DFT results

amorphous In-Zn oxide (In:Zn = 1:2), O atom (bonded to 2 In and 1 Zn; 2.78 Å from the defect) at an O vacancy (charge 0; the missing O was bonded to 2 In and 1 Zn; nearest metals Zn at 1.6 Å, In at 1.7 Å, In at 1.8 Å, In at 3.3 Å and Zn at 3.6 Å) | DFT-r2SCAN (remark: such values missed their lab check; a learned potential made the glass) | nuclear quadrupole coupling constant C_Q of ¹⁷O: 5.57 MHz | quadrupole asymmetry parameter η: 0.67
Nb2O5 with an amorphous structure, reaction Nb-O + H2 → Nb-H + H-O of one molecule with one Nb-O bond, for one representative 1.89 Å Nb–O bond, attacked Nb coordinated by 7 O, leaving O by 2 Nb, Nb–O–Nb angle 139° | r2SCAN on r2SCAN+rVV10 geometries (remark: not checked against measurements; a learned potential made the glass; the search is unsure in glasses with a metal) | initial-state energy (molecule next to the bond) referenced to the free gas and the bare glass: 0.16 eV
HZO (Pc, No. 7), Sr-for-Hf substitution paired with a H interstitial, ordered alloy, ground-state structure in each charge state | DFT-HSE06 (remark: not checked against measurements) | (-1/-3) charge transition level above the VBM at -1.5% hydrostatic volume change: 4.094 eV | (-1/-3) charge transition level above the VBM at +1.5% hydrostatic volume change: 4.047 eV | defect level E(-1/-3) − E_v, (001) biaxial strain of -2%: 4.000 eV | defect level E(-1/-3) − E_v, (001) biaxial strain of +2%: 4.116 eV | defect level E(-1/-3) − E_v, uniaxially stressed along [100] to -1% strain: 4.042 eV | defect level E(-1/-3) − E_v, uniaxially stressed along [100] to +1% strain: 4.088 eV
amorphous In-Ga-Zn oxide (In:Ga:Zn = 3:1:1), In atom (bonded to 6 O; 3.94 Å from the defect) at an O vacancy with one H 4.0 Å away (charge -1; as H on metal; the missing O was bonded to 2 In and 2 Zn; the metals nearest to the vacant site are Ga at 1.6 Å, In at 1.6 Å, Zn at 2.1 Å, Ga at 3.2 Å and Zn at 3.4 Å) | HSE06 on r2SCAN geometries (remark: such values missed their lab check, which had only other elements; a learned potential made the glass; it may ionize in a larger cell; metals trap two of the electrons, and in HSE06 such forms are almost never as stable as charge +1) | ¹¹⁵In NMR quadrupolar coupling parameter C_Q: -132 MHz
MoCl3 adsorbed on Si-terminated Mo3Si(110) with 17.7 × 10¹⁴ atoms/cm² of predeposited Si, lateral cell area: 1.35 nm² | RPBE//rev-vdW-DF2 (remark: the same calculation in rev-vdW-DF2 missed its lab check on clean surfaces; the surface itself rearranges; an adsorbed state may be short-lived; the search may have missed a lower arrangement of the layer) | adsorption energy (negative values indicate binding): -2.27 eV | adsorption energy penalty vs. the clean surface (positive = weaker binding): 0.21 eV
m-zirconia, N-for-O substitution paired with a F interstitial, charge -1, spin 1/2, on the O site with 3 Zr at a mean 2.09 Å, about C1 symmetry, nucleus: F with 1 N at 2.16 Å, 3 Zr at 2.23 to 2.54 Å and 3 O at 2.36 to 2.47 Å, part of the defect, 2.16 Å from the atom with the most spin | PBEsol on HSE06 geometries (remark: this charge is never the stable one) | integrated spin magnetization in the atom's Voronoi volume: 0.095 electrons
zinc-blende SiGe (F-43m), Sn on Ge's site next to a vacancy of Si, an ordered alloy, charge +1, spin 1/2, about Cs symmetry, nucleus: Si with 4 Ge at 2.40 Å, 6.09 Å from the atom with the most spin, mean of 2 alike | DFT-HSE06 (remark: sensitive to the k-mesh) | integrated spin magnetization in the atom's Voronoi volume: 0.014 electrons | N_s↑ − N_s↓ in the atom's PAW sphere: 0.001 electrons | PAW-sphere p spin population of the atom: 0.005 electrons | d-projected spin magnetization within the atom's PAW sphere: 0.001 electrons
zinc blende indium phosphide (F-43m, No. 216), O-for-P substitution paired with a H interstitial, charge +1, spin 1/2, about C3v symmetry, nucleus: H with 1 O at 0.99 Å, part of the defect and with the most spin | DD-PBE0 on HSE06 geometries (remark: this charge is never the stable one) | isotropic hyperfine constant a of the ¹H nucleus: -9.81 MHz | ¹H anisotropic hyperfine constant b (A∥ = a + 2b): 16.6 MHz | integrated spin magnetization in the atom's Voronoi volume: 0.238 electrons